First-principles data

crystal, case, method, remark, scatter (1σ) of the core-level Ga 2p binding-energy shift (over 7 sites where that is Ga) [eV]
amorphous InGaZnO4 with a low mass density of 5.24 g cm⁻³, metal atom (of those within 4 Å) whose 1s level changes most at an O vacancy (charge +2), LAK ΔSCF on r²SCAN geometries, not checked against measurements; a learned potential made the glass; some sites include a lasting rearrangement of the glass, 0.66